DFT results

DFT (LDA) gives a (001) film of VP4 (about 8 Å thick, with As for the outermost P) a calculated band gap of 0.00 eV.
SCAN+rVV10 gives Ti2TaCrN3 in C2/m, monoclinic (remark: doubtful: it includes the strain energy of another functional's geometry) an energy of mixing from Ti2Cr2N3 and Ti2Ta2N3 in the I4/mmm structure of -38.59 meV/atom.
HISS predicts that a (1 1 0) slab of Sc4Zr5 in I4/mmm, tetragonal (20.2 Å thick layer) has a density of states within about 0.2 eV of the Fermi level of 0.909 states/eV per atom.
SOGGA11 predicts that a neutral Ba vacancy in Ba2In7Al in P-4m2 (30-atom cell, from the pure elements) (remark: doubtful: it includes the strain energy of another functional's geometry) has a formation energy of 3.04 eV.
HISS gives the (010) surface of Ni3AgSn3 in Cm (4.1 Å film) (remark: doubtful: it includes the strain energy of another functional's geometry) a surface energy of 1.12 J/m2.
WC gives the (100) surface of Si3Ge2Sn in I-4m2 (6.0 Å film, hydrogen-capped) an electron affinity of 3.43 eV.
r²SCAN+rVV10 gives Au incorporated on the Ni sublattice in Heusler LiNi2Ge (1-in-16 replacement) a density of states within about 0.4 eV of the Fermi level of 0.569 states/eV per atom.
r²SCAN+rVV10 gives a (11-20) slab of CdHg2ZnS4 in P3m1, trigonal (10.1 Å thick layer) an electron affinity of 4.56 eV.
hybrid DFT (HSE06) predicts that a slab cut parallel to the (10-11) plane of AlB2 (aluminium diboride) (thickness ≈ 10 Å, Ti substituted for the outermost Al) has a calculated band gap of 0.00 eV.
DFT (PBEsol) gives a (1 1 0) slab of Heusler ScPd2Ga (15.6 Å thick layer) a surface energy of 1.35 J/m2.
WC gives Re substituting for Cu in TiCu2Al in Fm-3m (25% Re) a density of states within about 0.4 eV of the Fermi level of 0.547 states/eV per atom.
DFT (r2SCAN) predicts that Mn incorporated on the Ta sublattice (3-fold site) in Ta2NbMoC3 in R3m, rhombohedral (1-in-8 replacement) has a lattice constant a of 3.084 Å, a lattice constant c of 30.47 Å, a mean distance from the doped site to its 3 nearest neighbours of 2.147 Å and a change in volume per atom of -0.952 %.
LDA (VWN) predicts that Ni3Fe in P6_3/mmc, hexagonal has a net magnetic moment of 1.14 μB/atom. Measurements on Fe0.25Ni0.75 (Pm-3m) find a saturation moment per atom of 1.22 μB (single crystal, 300 K, atomically ordered, volume magnetization).
r²SCAN+D3(BJ)-ATM gives a (0 0 1) slab of VSiO3 in C2/c, monoclinic (9.9 Å thick layer) (remark: not the ground state) a net magnetic moment of 0.50 μB/atom.
DFT (PBEsol) gives chalcopyrite copper gallium ditelluride in I-42d, tetragonal a calculated widest gap near the Fermi level of 0.341 eV and a calculated gap between filled and empty levels of 0.341 eV. Experiment gives it a band gap of 1.23 eV (chalcopyrite).
DFT (r2SCAN) gives Y incorporated on the La sublattice in LaRuFeSi2 in I-4m2, tetragonal (1-in-5 replacement) a substitution energy of -0.05 eV.